Computed values

r2SCAN+rVV10//rev-vdW-DF2 gives the reaction Ta((CH3)3CN)(N(CH3)2)* → Ta((CH3)3CN)* + N(CH3)2* on N-terminated ε-TaN(10-11) (remark: the same calculation in rev-vdW-DF2 missed its lab check; only an estimate, as no saddle converged) an E<sub>TS</sub> − E<sub>IS</sub>, with the adsorbed reactant as initial state of 0.66 eV.
r2SCAN ΔSCF on HSE06+D3(BJ) geometries gives an O atom (bonded to 3 Hf at 1.98 to 2.23 Å; 1.4 Å from the defect's centre; 4.5 Å into the amorphous HfO2 from the interface) at interstitial H (charge +1; 3.7 Å into the amorphous HfO2 from the interface) in a stack of a-HfO<sub>2</sub> on monolayer MoS<sub>2</sub> (remark: atoms' shifts narrowly missed their lab check; one small model of the interface) an O 1s core-level shift with respect to the mean binding energy in the interior of a-HfO<sub>2</sub> without the defect of 0.50 eV.
HISS predicts that H_i close to the Si(111)–SiO<sub>2</sub> boundary (Δz = 2.5 Å into Si from interface 2, 2 Si bonded in the +1 state, 1 Si in the -1 state) (remark: one site in one model; a metastable level in HSE06; the same calculation in HSE06 missed its lab check) has a (+1/0) charge transition level above the Si VBM of 1.17 eV and a (0/-1) charge transition level above the Si VBM of 0.92 eV.
PBE0-D3(BJ)//ωB97X-D3(BJ) gives gaseous PH3 (name: phosphine) a vertical ionisation energy (VIE) of 10.45 eV.
r2SCAN+rVV10 predicts that wurtzite GaN co-doped with Zn (8.33% of cation sites) and Zr (8.33% of cation sites) ((0001) growth plane, -2% biaxial strain, disorder represented by a single quasi-random Ga<sub>40</sub>Zn<sub>4</sub>Zr<sub>4</sub>N<sub>48</sub> supercell) has a CN_eff(Ga) of 4.0, a mean bond length of gallium atoms of 1.930 angstrom, a CN_eff(Zn) of 4.0, a mean bond length of zinc atoms of 2.010 angstrom, a CN_eff(Zr) of 4.0 and a mean bond length of zirconium atoms of 2.044 angstrom.
r2SCAN+rVV10 predicts that the band of the Si-H stretch of SiH3 bonded to O (the lower in wavenumber of 2 such; one mode per cell) at the reacting site before the step O-SiH3* + H2O → O-SiH2(OH)* + H2 (earlier: SiH3(NiPr2) binds at O-H and loses NiPr2 as HNiPr2) on hydroxylated (101) face of α-cristobalite SiO<sub>2</sub> with 4.9 OH nm⁻² present as single silanols (cell covering 1.6 square nanometres) has a mean length of the bonds involved in the stretch of 1.486 angstrom and a Cartesian spring constant between the bonded atoms along the internuclear axis of 16.2 eV/Å².
r2SCAN + Landauer transport predicts that interstitial carbon in the asymmetric Σ75 52.2° grain boundary (3 -4 0)/(2 -11 10) of body-centred cubic tungsten (site 70 of 135, sorted from most to least stable with an ML potential, 0.66 solute atoms nm⁻²) (remark: this method missed its lab check on pure metals' clean boundaries) has an increase in resistance-area product over the clean boundary of 0.070 fΩ m², an area-specific resistance of 1.70 fΩ m², a mean probability of electron backscattering into the (3 -4 0) grain for incidence from that grain of 57.9 %, a mean probability of electron backscattering into the (2 -11 10) grain for incidence from that grain of 58.3 % and an area-normalised Landauer conductance, G/A of 0.3420 ×10¹⁵ S/m².
HSE06 ΔSCF on r2SCAN+rVV10 geometries predicts that a Cl atom (in BCl2; bonded to B; one of 2 alike) of the adsorbed product of the step O-H* + BCl3 → O-BCl2* + HCl on Ge(100)-(2×1), with one OH and one H on each dimer, and every OH on the same side of the row (coverage 0.78 per nm²) (remark: its lab check passed, but had no case like this; the product may have lower forms) has an E<sub>B</sub>(Cl 2p3/2) (adsorbate-free surface E<sub>vac</sub> = 0, calibrated to one experimental line) of 204.77 eV.
rev-vdW-DF2 gives the elementary step Ti(NH<sub>3</sub>)Br<sub>2</sub>* → Ti(NH<sub>2</sub>)Br<sub>2</sub>* + H* at the N/Ti-terminated (100) surface of TiN a N-H bond length in the transition state (breaking bond) of 1.35 angstrom, a rigid-slab imaginary frequency at the first-order saddle point, given as a positive number of 1333 cm⁻¹, a net Bader charge of the adsorbate at the transition state of 0.08 e and a zero-point vibrational energy correction to the forward reaction barrier of -0.15 eV.
r2SCAN+rVV10 gives Hf<sub>0.5</sub>Zr<sub>0.5</sub>O<sub>2</sub> + 12.5 at.% Gd + 12.5 at.% Ta (cation basis), orthorhombic Pbca, antipolar (cell and ions relaxed to zero stress, single Hf<sub>12</sub>Zr<sub>12</sub>Gd<sub>4</sub>Ta<sub>4</sub>O<sub>64</sub> SQS cell) an average volume per cation of 33.76 Å3.
ωB97X-D3(BJ) gives the prereaction complex for gas-phase formation of BCl<sub>2</sub>NH<sub>2</sub> and HCl from BCl<sub>3</sub> and NH<sub>3</sub> by protonolysis (S = 0) an entropy minus the summed entropies of the isolated reactants, all at 1 bar and 298 K of -152.0 J/(mol K) and a net Hirshfeld charge on the first reactant moiety of -0.43 e.
HSE06 on r2SCAN geometries predicts that an In atom (neighbours O at 2.05, 2.10, 2.11, 2.24 and 2.27 Å; nearest metal Ga at 3.03 Å; 4.26 Å from the defect) at an O vacancy (charge +1; the missing O was bonded to 1 In and 2 Zn; nearest metals In at 2.0 Å, Zn at 2.0 Å, Zn at 2.5 Å, In at 3.4 Å and In at 3.4 Å) in amorphous In-Ga-Zn-O (In:Ga:Zn = 1:3:2) (remark: not checked against measurements; a learned potential made the glass; this method's Ga and In couplings were 30 to 70% too small in two measured radicals; the isotropic part lacks core polarization; this form is never the stable one in HSE06) has a ¹¹⁵In isotropic hyperfine coupling constant of 43.0 MHz, a ¹¹⁵In HFCC (smallest-magnitude principal component) of 42.5 MHz, a ¹¹⁵In HFCC (intermediate-magnitude principal component) of 42.9 MHz and a ¹¹⁵In hyperfine coupling tensor principal component (largest in magnitude) of 43.6 MHz.
HSE06 + Boltzmann transport with a constant mean free path predicts that tetragonal Pd<sub>5</sub>ZnP (#123) (geometry optimized at the r²SCAN level) (remark: not checked against measurements) has an orbital contribution to the transverse MR ratio (3-axis avg., B·λ = 100 T·nm) of 0.99 %, an orbital contribution to the transverse MR ratio (3-axis avg., B·λ = 1000 T·nm) of 32 %, an ordinary (orbital) longitudinal magnetoresistance averaged over three axes at a field–mean-free-path product of 100 T nm of 0.33 % and an ordinary (orbital) longitudinal magnetoresistance averaged over three axes at a field–mean-free-path product of 1000 T nm of 9.0 %.
RPBE//r2SCAN+rVV10 predicts that the reaction H2 → H* + H* (dissociative adsorption) on (2×2)-O/Ru(0001) with 1/4 ML of O at hcp sites (cell cross-section 1.01 nm² parallel to the surface) (remark: r2SCAN+rVV10 missed its lab check on barriers) has a transition-state energy relative to the adsorbed state of 0.12 eV, an apparent activation energy (TS relative to the separated reactants) of -0.13 eV and an energy barrier of the reverse step of 0.09 eV.
scalar-relativistic r2SCAN gives an isolated neutral Br–Ag atom pair (most stable electronic state found, plus sign indicates excess positive charge on the Ag side) a dipole moment μ at an interatomic distance of 0.3 Å of -2.19 D, a dipole moment μ at an interatomic distance of 0.35 Å of 1.35 D, a dipole moment μ at an interatomic distance of 0.4 Å of -1.96 D, a dipole moment μ at an interatomic distance of 0.45 Å of 1.21 D, a dipole moment μ at an interatomic distance of 0.5 Å of 1.28 D and a dipole moment μ at an interatomic distance of 0.6 Å of -0.57 D.
ωB97M-V//ωB97X-D3(BJ) predicts that the gas-phase dissociative ionization e⁻ + Si(NEt2)(OMe)3 → Si(OMe)3 + NEt2⁺ (rearranged) + 2 e⁻ (remark: not checked against measurements) has a thermochemical threshold E<sub>th</sub>(0 K) of 9.53 eV.